DFT results

compound & space group & system & theory & remark & result \\
\hline
B19 WIr & - & (001) face, 14.6 Å slab & DFT (PBE) & - & surface energy 2.48 J m⁻² \\
V$_{3}$SnO$_{8}$ & Immm, no. 71 & - & AM05 & - & average volume per atom 10.4 Å3/atom \\
Pt3TeSSe4 & Cm, #8 & - & rev-vdW-DF2 & - & density of states within about 0.4 eV of the Fermi energy 0.277 states/eV per atom \\
MgCd$_{2}$Zn$_{3}$O$_{6}$ & Cm, no. 8 & neutral interstitial O ($\mathrm{O_{i}}$), vs. pure elements, 36 atoms/cell & PBE+D3 & doubtful: it includes the strain energy of another functional's geometry & E$_{f}$ 0.89 eV \\
WCuAl$_{4}$ & Cmme, no. 67 & (110) face, 9.0 Å slab & r2SCAN+SOC & doubtful: it includes the strain energy of another functional's geometry & surface energy 1.46 J m⁻² \\
Mn3Pt & P63/mmc & (0001) surface, 4.0 Å film & DFT-LDA & doubtful & DOS(E$_{F}$) 1.288 states/eV per atom \\
BaHfZn2 & P4/mmm & (110) surface, 5.0 Å film & PET-MAD-S 1.6 (machine-learned potential) & - & surface energy 0.84 J m⁻² \\
Ag2Se & Cmcm & (010) surface, 11.6 Å film & DFT (PBEsol) & - & ionization energy 5.15 eV \\
HfSSe & P3m1 & sheet, 2 layers & MS2 & doubtful & ionization energy 5.92 eV \\
CdInGaSe$_{4}$ & P222, no. 16 & - & DFT (PBEsol) & doubtful & orientationally averaged electronic relative permittivity ε$_{r}$,∞ 8.033; static refractive index n(0) averaged over directions 2.834 \\
WMoSTe3 & P3m1 & Sc substituting for Mo, 1 in 4 & vdW-DF-cx & doubtful: it includes the strain energy of another functional's geometry & ΔE$_{sub}$ -0.60 eV \\
ordered SnS$_{0.5}$SeTe$_{0.5}$ & Pm, no. 6 & two-dimensional (2D) nanosheet, thickness of 2 layers & r2SCAN+rVV10 & doubtful: the gap is so narrow that the bands may be crossed or inverted & computed band gap E$_{g}$ 0.09 eV \\